Calculated properties

Calculations on the etch step *Mg + *OH + HCl(g) → *Mg-Cl + H2O(g) (HCl turning OH into H2O; once the site has reacted with 1 HCl) on bare (100) surface of MgO (1.41 nm² slab model) with r2SCAN+rVV10 (remark: not checked against measurements; includes a rearrangement after desorption; the product is barely a minimum) yield an energy required to desorb the volatile reaction product of 0.30 eV.
With RPBE//r2SCAN+rVV10, we obtain for the etch step *Zn + *SH + HCl(g) → *Zn-Cl + H2S(g) (HCl turning SH into H2S) on zinc-blende ZnS (110) carrying a H2S per top Zn, a third of them as dissociated SH and H (A = 1.22 nm² per surface cell) (remark: not checked against measurements; includes a rearrangement after desorption; the product is barely a minimum; the reference surface relaxed to a lower form) an energy of the desorbed gaseous product relative to its adsorbed state of -0.99 eV.
Calculations on the etch step (*O)3SiCl + HF(g) + NH3(g) → (*O)2SiClF + *OH + NH3(g) (HF breaking the Si-O back bond, with NH3 as the proton's relay) on (101) surface of α-cristobalite SiO2 with 4.9 chlorine atoms per square nanometer (1.63 nm² slab model) with HSE06-D3(BJ)//r2SCAN+rVV10 with a ωB97M-V cluster correction (remark: not checked against measurements; a better way to the gas may need less) yield an energy required to desorb the volatile reaction product of 0.59 eV.
With HSE06-D3(BJ)//r2SCAN+rVV10 with a CCSD(T) cluster correction, we obtain for the etch step (*N)2(*NH)SiF + HF(g) + HF(g) → (*N)(*NH)SiF2 + *NH + HF(g) (HF breaking the Si-N back bond (to *N), with a second HF as the proton's relay) on β-Si3N4(0001) (F: 6.0 nm⁻², NH: 6.0 nm⁻²) (1.50 nm² slab model) (remark: not checked against measurements; a better way to the gas may need less; the product has a lower form) an energy required to desorb the volatile reaction product of 0.28 eV.
Calculations on the etch step (*C)3Si• + Cl2(g) → (*C)3SiCl + Cl(g) (the dangling bond taking Cl from Cl2) on 4H-SiC(0001), with one H on each top Si atom (0.98 nm² cell) with HSE06-D3(BJ)//r2SCAN+rVV10 with a ωB97M-V cluster correction (remark: not checked against measurements; its electronic state is in doubt; on the hexagonally stacked one of this polytype's two terraces) yield an energy required to desorb the volatile reaction product of 0.16 eV.
With rev-vdW-DF2//r2SCAN+rVV10, we obtain for the etch step (*O)2Si(OH)2 + H2O(g) + H2O(g) → (*O)Si(OH)3 + *OH + H2O(g) (H2O breaking the Si-O back bond, with a second H2O as the proton's relay; once the site has reacted with 1 H2O) on a-Si2N2O (1.7 NH2 nm⁻², 3.4 OH nm⁻², 3.4 NH nm⁻²) (reaction site: Si, initial bonds to O: 1.61, 1.62, 1.64 and 1.65 Å, bond broken: 1.65 Å, cell area: 1.18 nm²) (remark: not checked against measurements; a better way to the gas may need less; its edge-sharing tetrahedra may be unusually reactive; one patch of a glass that a learned potential made; one site of one small amorphous model; the reference surface relaxed to a lower form; the surface is metastable, as it has a lower form) an energy required to desorb the volatile reaction product of 0.43 eV.
Calculations on the reaction O-H* + Zr(NEtMe)4 → O-Zr(NEtMe)3* + HNEtMe (first ligand exchange) on hydroxyl-covered (0001) face of hexagonal La2O3 with an areal density of 10.0 OH nm⁻² (lateral cell area of 1.20 nm²) with r2SCAN+rVV10 (remark: not checked against measurements; includes a rearrangement after desorption) yield an energy needed to release the adsorbed product into the gas phase of -0.14 eV.
Calculations on the etch step (*Ge)2(*SiH)Ge• + Cl2(g) → (*Ge)2(*SiH)GeCl + Cl(g) (the dangling bond taking Cl from Cl2) on hydrogen-passivated Si0.5Ge0.5(100)-2×1 surface with a single H bonded to every dimer atom (1.22 nm² slab model) with HSE06-D3(BJ)//r2SCAN+rVV10 (remark: not checked against measurements; one random arrangement of the alloy; other bonds change too) yield an energy required to desorb the volatile reaction product of 1.60 eV.
With rev-vdW-DF2//r2SCAN+rVV10, we obtain for the reaction O-H* + O-B(OH)2* → (O)2B(OH)* + H2O (condensation; following O-H* + BCl3 → O-BCl2* + HCl and then O-BCl2* + H2O → O-BCl(OH)* + HCl and then O-BCl(OH)* + H2O → O-B(OH)2* + HCl; the grafted B is bonded to one O of the surface) on hydroxylated α-Al2O3(0001), with 15.3 bridging OH per nm² (1.37 nm² cell) (remark: not checked against measurements; includes a rearrangement after desorption) an energy change on desorption of the product molecule (adsorbed → gas) of -0.17 eV.
With r2SCAN+rVV10, we obtain for the etch step *RuF4 + *F → RuF5(g) (the Ru is an adatom, and takes F from the terrace) on RuAl(110) with 9.0 fluorine atoms per square nanometre on the terrace (A = 1.00 nm² per surface cell) (remark: not checked against measurements; other bonds change too; r2SCAN+rVV10's magnetism here may be an artefact; the open-shell product is less sure) a negative of the adsorption energy of the gaseous product in its most stable adsorbed form found of 4.78 eV.